Simulation summary

Within DFT-PBEsol, the (1 0 0) face of dicobalt germanide (Co$_2$Ge) in Pnma, orthorhombic (thickness t = 4.9 Å) is found to have a specific surface energy of 1.6 J m⁻².

CaTi$_2$Ga$_4$ in I4/mmm, tetragonal was studied in DFT (r2SCAN), where its mean atomic volume equals 18 A^3/atom.

Within DFT (r2SCAN), a neutral oxygen vacancy (next to 1 Ti and 2 V) in TiVO$_4$ in Pnc2, orthorhombic (24-atom cell, chemical potentials of the pure elements) is found to have an E$_f$ of 4.0 eV.

A neutral O vacancy in Mn2ZnO6 in P-31m (27-atom cell, from the pure elements) was studied in DFT-PBEsol, where its E$_f$ equals 0.9 eV.

the ScHfZr$_2$(0 0 1) surface in Pnma, orthorhombic (thickness t = 6.4 Å) was studied in DFT-PBEsol, where its specific surface energy equals 1.9 J m⁻².

A bismuth atom occupying a phosphorus lattice site in wurtzite-derived Mg$_2$PN$_3$ (site fraction 1/8) was studied in DFT-PBEsol, where its ΔE$_{sub}$ equals 6.8 eV.

Within DFT (r2SCAN), a neutral molybdenum vacancy (next to 8 W) in W$_2$Mo$_5$ in I4/mmm, tetragonal (simulation box of 35 atoms) is found to have a density of states within about 0.4 eV of the Fermi energy of 0.559 states/eV per atom.

A gallium atom occupying a tin lattice site in Li$_2$SnI$_4$ in P$\bar{1}$, triclinic (site fraction 1/5) was studied in hybrid DFT (HSE06) (remark: doubtful: the cells may differ in a second way, such as a distortion that only some of them made, so their differences needn't come from the stated change), where its theoretical widest gap in the density of states around E$_F$ equals 2.062 eV and its theoretical energy of the lowest unoccupied state relative to the highest occupied state equals 0.000 eV.

The (110) surface of fluorite-type PtSn2 in Fm-3m (9.1 Å film) was studied in vdW-DF3-opt1 (remark: doubtful), where its work function equals 4.6 eV.

An antimony atom occupying a magnesium lattice site in magnesium sesquicarbide (Mg$_2$C$_3$) in C2/m, monoclinic (site fraction 1/24) was studied in DFT (r2SCAN), where its ΔE$_{sub}$ equals 4.9 eV.

Within PBEsol+DMFT, a germanium atom occupying a silicon lattice site in PtNiSi in P4/nmm, tetragonal (site fraction 1/8) is found to have a largest paramagnetic-state d-shell local moment at long times of 0.023 Bohr magnetons and a largest equal-time local magnetic moment of any d shell of 0.949 Bohr magnetons.

Within DFT-PBEsol, Pt$_2$Pd$_7$ in P$\bar{6}$2m, hexagonal is found to have a compression modulus of 217 GPa.